First-principles data

crystal, space group, case, theory, remark, result
MgZnPb2Br8, C2/m, -1.5% uniaxial strain along [010], r2SCAN+D3(BJ), -, lowest optical-branch frequency at the BZ center (negative for an imaginary mode) 29.73 cm^-1
Nb6Cu3Ag, Amm2, -1.5% biaxial strain in the (010) plane, r2SCAN, -, lowest optical-branch frequency at the BZ center (negative for an imaginary mode) 52.03 cm^-1
ordered K1.5Rb0.5AgBi, Pm, -, LC-ωPBE, -, lowest optical-branch frequency at the BZ center (negative for an imaginary mode) 46.78 cm^-1
ordered LiNbSe1.5S0.5, P3m1, "+3% uniaxial deformation along [11-20], cell otherwise fixed", PBEsol, -, lowest optical-branch frequency at the BZ center (negative for an imaginary mode) 45.76 cm^-1
Ti6O, P-31m, +2% biaxial strain in the (11-20) plane, GFN1-xTB (tight binding), -, lowest optical-branch frequency at the BZ center (negative for an imaginary mode) 150.2 cm^-1
ZrTaSnTe6, P3m1, -, r2SCAN+D3(BJ), -, lowest optical-branch frequency at the BZ center (negative for an imaginary mode) 17.48 cm^-1
Sr6ZrO8, Fm-3m, -, PET-OMAD-S (machine-learned potential), -, "lowest optical-branch frequency at the BZ center (negative for an imaginary mode) 68.77 cm^-1; mean κ_lat (T = 300 K) 4.378 W m-1 K-1; mean phonon thermal conductivity κ_ph at 300 K, excluding phonon-isotope scattering 4.388 W m-1 K-1"
Heusler MnFe2Si, -, "+1.5% uniaxial deformation along [001], cell otherwise fixed", r2SCAN, doubtful, lowest optical-branch frequency at the BZ center (negative for an imaginary mode) 223.7 cm^-1